First-principles data

C_N⁰ (site 2 of 3) in Hf6CN5 in R-3 (48-atom cell) was studied in r²SCAN, where its mean radial shift ⟨Δr⟩ of the defect's first neighbours (negative if inward) equals -0.004 Å and its max. displacement of host atoms equals 0.028 Å.

A neutral Cu vacancy (site 2 of 3) in La2Cu4AlSn3 in P-4m2 (30-atom cell) was studied in r²SCAN, where its mean radial shift ⟨Δr⟩ of the defect's first neighbours (negative if inward) equals -0.130 Å and its max. displacement of host atoms equals 0.134 Å.

Within r²SCAN, V_Fe⁰ in Mg2FeCo3 in R-3m (24-atom cell) is found to have a mean radial shift ⟨Δr⟩ of the defect's first neighbours (negative if inward) of 0.018 Å and a max. displacement of host atoms of 0.044 Å.

V_Sn⁰ (2-fold site) in PdSn6Bi2 in P31m (27-atom cell) was studied in GGA-PBEsol, where its mean radial shift ⟨Δr⟩ of the defect's first neighbours (negative if inward) equals 0.176 Å and its max. displacement of host atoms equals 0.316 Å.

Within r²SCAN, a neutral Cu vacancy (site 1 of 2) in K2Cu3Se4O12 in P-1 (42-atom cell) is found to have a mean radial shift ⟨Δr⟩ of the defect's first neighbours (negative if inward) of 0.249 Å and a max. displacement of host atoms of 0.339 Å.

Y_K⁰ in Fr2KYBr6 in Fm-3m (40-atom cell) was studied in r²SCAN, where its mean radial shift ⟨Δr⟩ of the defect's first neighbours (negative if inward) equals -0.152 Å and its max. displacement of host atoms equals 0.152 Å.

A neutral Y-on-Ru antisite (site 1 of 2) in Y3RuO6 in R-3 (40-atom cell) was studied in GGA-PBEsol, where its mean radial shift ⟨Δr⟩ of the defect's first neighbours (negative if inward) equals 0.060 Å and its max. displacement of host atoms equals 0.203 Å.

Within r²SCAN, V_Se⁰ in BaAg2InSe4 in I-42m (32-atom cell) is found to have a mean radial shift ⟨Δr⟩ of the defect's first neighbours (negative if inward) of 0.585 Å and a max. displacement of host atoms of 0.976 Å.

A neutral S vacancy (next to 1 Hg, 1 Mg and 2 Zn) in Mg2Hg2ZnS5 in Cm (30-atom cell) was studied in HSE06, where its mean radial shift ⟨Δr⟩ of the defect's first neighbours (negative if inward) equals -0.072 Å and its max. displacement of host atoms equals 1.403 Å.

V_Ga⁰ (site 3 of 3) in In3Ga3SeTe5 in Cm (36-atom cell) was studied in r2SCAN+D3(BJ), where its mean radial shift ⟨Δr⟩ of the defect's first neighbours (negative if inward) equals -0.270 Å and its max. displacement of host atoms equals 0.874 Å.

Within r²SCAN, a neutral Ca vacancy in Ca2AgIn8 in P4/mmm (33-atom cell) is found to have a mean radial shift ⟨Δr⟩ of the defect's first neighbours (negative if inward) of -0.115 Å and a max. displacement of host atoms of 0.206 Å.

Within r²SCAN, a neutral Si vacancy in K2Mg2Si2O7 in P-31m (39-atom cell) is found to have a mean radial shift ⟨Δr⟩ of the defect's first neighbours (negative if inward) of 0.310 Å and a max. displacement of host atoms of 0.404 Å.